HSE06 hybrid DFT run on CaMgTi2O6 (space group R3), neutral vacant calcium site, 40 atoms per supercell finished: average nearest-neighbor outward relaxation at the defect site = 0.133 angstrom, largest host-atom relaxation distance = 0.369 angstrom
r2SCAN meta-GGA run on In6AlP5Sb2 (space group R3m), neutral vacant antimony site (next to 1 Al and 3 In), 42 atoms per supercell finished: average nearest-neighbor outward relaxation at the defect site = -0.323 angstrom, largest host-atom relaxation distance = 0.602 angstrom
HSE06 hybrid DFT run on lutetium pyrosilicate (Lu2Si2O7) (space group P21/c), neutral vacant silicon site, 44 atoms per supercell finished: average nearest-neighbor outward relaxation at the defect site = 0.161 angstrom, largest host-atom relaxation distance = 0.681 angstrom
r2SCAN meta-GGA run on Y2Pt3PdGa4 (space group P-4m2), neutral vacant platinum site (4-fold site), 30 atoms per supercell finished: average nearest-neighbor outward relaxation at the defect site = -0.219 angstrom, largest host-atom relaxation distance = 0.230 angstrom
r2SCAN meta-GGA run on Cs2SrMgBi2 (space group P-4m2), neutral cesium-on-strontium antisite defect, 24 atoms per supercell finished: average nearest-neighbor outward relaxation at the defect site = 0.212 angstrom, largest host-atom relaxation distance = 0.215 angstrom
r2SCAN meta-GGA run on Nb2WCo9 (space group R3m), neutral vacant niobium site (site 2 of 2), 36 atoms per supercell finished: average nearest-neighbor outward relaxation at the defect site = -0.116 angstrom, largest host-atom relaxation distance = 0.137 angstrom
r2SCAN+D3(BJ) run on ZrTaSeTe3 (space group P3m1), neutral tellurium-on-selenium antisite defect, 24 atoms per supercell finished: average nearest-neighbor outward relaxation at the defect site = 0.060 angstrom, largest host-atom relaxation distance = 0.065 angstrom
HSE06 hybrid DFT run on Ge6SSe4Te (space group P3m1), neutral sulfur-on-selenium antisite defect (site 2 of 4), 36 atoms per supercell finished: average nearest-neighbor outward relaxation at the defect site = -0.038 angstrom, largest host-atom relaxation distance = 0.076 angstrom
r2SCAN meta-GGA run on Cu4Ga3AlO8 (space group P2/m), neutral Ga vacancy (site 1 of 3), 32-atom cell finished: average nearest-neighbor outward relaxation at the defect site = 0.123 angstrom, largest host-atom relaxation distance = 0.150 angstrom
r2SCAN meta-GGA run on In5Ga2AsSb6 (space group P1), neutral indium-on-gallium antisite defect (next to 2 As and 2 Sb), 28 atoms per supercell finished: average nearest-neighbor outward relaxation at the defect site = 0.128 angstrom, largest host-atom relaxation distance = 0.131 angstrom
r2SCAN meta-GGA run on ordered In0.125Al0.875As (space group Pmm2), neutral arsenic-on-aluminum antisite defect (site 3 of 5), 32 atoms per supercell finished: average nearest-neighbor outward relaxation at the defect site = 0.138 angstrom, largest host-atom relaxation distance = 0.283 angstrom
HSE06 hybrid DFT run on Hf3GeO8 (space group P2/m), neutral vacant oxygen site (site 4 of 4), 24 atoms per supercell finished: average nearest-neighbor outward relaxation at the defect site = -0.021 angstrom, largest host-atom relaxation distance = 0.069 angstrom